First-principles data

1. cubic MoO$_2$ (#225), (110) surface, 8.7 Å film: DFT-LDA (remark: doubtful: it includes the strain energy of another functional's geometry) specific surface energy 2.04 J/m²
2. cubic AuBa$_2$Sr$_6$ (#225), (111) surface, 14.1 Å film: HSE03 calculated E$_g$ 0.00 eV
3. monoclinic MgSSe$_2$Zn$_2$ (#8), tellurium at the selenium position (site 3 of 4), 1 in 8: DFT (PBEsol) (remark: doubtful: it relaxed to a cell whose proportions differ from the given one's by over 8%) calculated largest eigenvalue gap in the neighborhood of the Fermi level 1.494 eV, calculated occupied-unoccupied gap 1.494 eV
4. ScAuZnIn (F-43m), Cu substituting for Zn, 1 in 8: r2SCAN meta-GGA density of states within about 0.4 eV of the Fermi energy 0.296 states/eV per atom
5. tetragonal Ag$_2$CuSbSe$_4$ (#121), (100) surface, 8.6 Å film: HISS (remark: doubtful: it includes the strain energy of another functional's geometry) specific surface energy 0.60 J/m²
6. hexagonal CoNi$_5$ (#187), (11-20) surface, 6.1 Å film: r2SCAN meta-GGA calculated E$_g$ 0.00 eV
7. tetragonal Pb$_3$S$_4$SeSn$_2$ (#107), (100) surface, 8.3 Å film: HISS ionization potential (IP) 4.74 eV
8. Ba3SrSb4O14 (Amm2): MACE-MPA-0 (machine-learned potential) ΔH$_f$ -2.13 eV/atom
9. triclinic Al$_2$As$_4$Ba$_2$Ca (#2): HSE06 hybrid DFT calculated largest eigenvalue gap in the neighborhood of the Fermi level 0.871 eV, calculated occupied-unoccupied gap 0.871 eV
10. orthorhombic Fe$_4$Ni$_5$Pd (#47): DFT-LDA density of states within about 0.2 eV of the Fermi energy 0.763 states/eV per atom, spin polarisation near the Fermi level -47.19 %, maximum local spin moment 2.650 μB
11. orthorhombic Au$_3$Pd$_4$ (#71), (110) surface, 11.4 Å film: DFT (PBEsol) specific surface energy 1.43 J/m²
12. trigonal Ir$_5$Ru$_7$ (#156), cobalt at the ruthenium position (site 4 of 7), 14.3% Co: optB86b-vdW+SOC density of states within about 0.4 eV of the Fermi energy 0.996 states/eV per atom, net spin magnetization integrated over the cell 1.116 μB, maximum local spin moment 1.127 μB, maximum absolute local orbital moment 0.059 μB
13. monoclinic SSe$_5$Sn$_2$Zr (#8), neutral vacancy on the tin sublattice (next to 6 Se), 27-atom cell, from the pure elements: SevenNet-0+D3(BJ) (machine-learned potential) (remark: doubtful: the cell, or its vacuum, may be too small for this result) E$_{form}$ 2.73 eV
14. Mg2Cd3S4Se (R3m), (11-20) surface, 8.2 Å film: MS-PBEl conduction band minimum below the vacuum level 3.56 eV
15. AlB2-type B$_2$Hf, fluorine at the boron position, 1 in 16: HSE06 hybrid DFT density of states within about 0.4 eV of the Fermi energy 0.140 states/eV per atom
16. tetragonal Pd$_3$Se$_4$ (#141), tellurium at the selenium position, 1 in 16: DFT-LDA density of states within about 0.4 eV of the Fermi energy 0.534 states/eV per atom
17. orthorhombic CsLi$_2$Sb (#59): PET-MAD-S 1.6 (machine-learned potential) (remark: without LO-TO splitting) highest optical phonon frequency at Γ 400 cm^-1
18. monoclinic GaInSTe (#6), neutral vacancy on the sulfur sublattice (next to 1 Ga and 2 In), 32-atom cell: DFT (PBEsol) mean outward NN displacement Δr around the defect -0.064 Å, maximum change in position of a host atom 0.903 Å
19. Bi2InSe4I (C2/m), neutral In-on-Bi antisite, 24-atom cell: evGW@r²SCAN calculated largest eigenvalue gap in the neighborhood of the Fermi level 1.825 eV, calculated occupied-unoccupied gap 1.825 eV
20. Ti3Ir (Immm), neutral Ti-on-Ir antisite, 36-atom cell, Ti-rich: BLYP (remark: doubtful: it includes the strain energy of another functional's geometry) E$_{form}$ 0.52 eV
21. monoclinic Ba$_6$SSe$_3$Te$_2$ (#12), neutral vacancy on the barium sublattice (next to 2 S, 3 Se and 1 Te), 36-atom cell: r2SCAN meta-GGA (remark: doubtful: the moment doesn't fit the electron count, so bands are partly filled on this k-mesh) net spin magnetization integrated over the cell 1.109 μB, maximum local spin moment 0.348 μB
22. tetragonal Rh$_2$Sn$_2$Sr (#129), (100) surface, 4.5 Å film: PET-OMAD-S (machine-learned potential) specific surface energy 0.94 J/m²
23. rhombohedral Ge$_3$SeSn$_2$Te$_4$ (#160): HSE06 hybrid DFT cell volume per atom 28.7 Å³/atom
24. cubic Al$_4$Nb$_3$Ni$_{16}$Ta (#215): DFT (PBEsol) ΔH$_f$ -0.34 eV/atom
25. tetragonal Cu$_3$Mg$_4$Rh (#123), iron at the rhodium position, 1 in 4: r2SCAN meta-GGA ΔE$_{sub}$ 2.05 eV
26. Y2AgNi3Ge4 (C222), Hf substituting for Y, 1 in 6: DFT-LDA density of states within about 0.4 eV of the Fermi energy 0.474 states/eV per atom
27. hexagonal AlCaCu$_2$ (#194), (10-10) surface, 7.3 Å film: DFT (PBEsol) WF 3.20 eV
28. cubic Ca$_3$Ge$_4$Ru$_4$ (#217), zinc at the germanium position, 1 in 12: HSE06 hybrid DFT density of states within about 0.4 eV of the Fermi energy 0.383 states/eV per atom
29. rhombohedral CdPbSe$_2$ (#160), neutral vacancy on the lead sublattice, 28-atom cell, from the pure elements: SCAN+rVV10 (remark: doubtful) E$_{form}$ 2.53 eV
30. rhombohedral MgS$_2$Sc (#166), (11-20) surface, 7.2 Å film: mBEEF WF 3.05 eV
31. orthorhombic Fe$_{10}$GaSn$_5$ (#71): DFT (PBEsol) ΔH$_f$ 0.11 eV/atom
32. Cd5SSeTe3(11-20) surface (No. 160), 8.9 Å film: HSE06 hybrid DFT conduction band minimum below the vacuum level 3.82 eV